First-principles data

When free-standing 2H-MoTe₂ monolayer with an adsorbed F atom is calculated with rev-vdW-DF2 (remark: not checked against measurements), the binding energy of the free neutral atom to the sheet (positive if bound) is 2.55 eV.